Computed values

[r2SCAN+D3(BJ)] Li₂CdSiSe₂Te₂ [No. 42]: orientationally averaged electronic relative permittivity εr,∞ = 5.927, directionally averaged long-wavelength refractive index = 2.434